With one-shot HSE06 on r2SCAN+rVV10 orbitals and geometries, we obtain for an unsupported (101) nanosheet comprising 6 cationic layers of t-HfO2 (P42/nmc) (hkl for a 3.6 × 3.6 × 5.2 Å cell, adsorbate-free, 2 Hf → Gd substitution + 1 O vacancy per 45 Å² cell, Gd in cation layer 1 from the surface) (remark: the same calculation in r2SCAN+rVV10 missed its lab check; the doped film is only metastable; the doped film is only metastable with the dopants in the middle) a segregation energy from the film's middle (negative if favorable) of -0.725 eV per Gd.

Calculations on a slab model of the monoclinic Hf0.5Zr0.5O2 (-111) surface (P21/c, free-standing, 6 cation layers) (Hf and Zr in alternate planes, bare, doped with 2 Gd for Hf and 1 O vacancy per 44 Å² cell, dopants in the second cation layer) with LDA on r2SCAN+rVV10 geometries (remark: the same calculation in r2SCAN+rVV10 missed its lab check; includes a move of the O vacancy to the surface) yield a segregation energy from the film's middle (negative if favorable) of -0.615 eV per Gd.

With r2SCAN+rVV10, we obtain for a free-standing (100) slab of polar orthorhombic (Pca21) ZrO2 with 6 cation layers (clean 1×2 slab, polar direction c, 1 V_O and 2 substitutional Gd on Zr sites per 51 Å² cell, dopants in cation layer 1 (surface)) (remark: this method missed its lab check; the doped film is only metastable; the doped film is only metastable with the dopants in the middle) a segregation energy from the film's middle (negative if favorable) of -0.524 eV per Gd.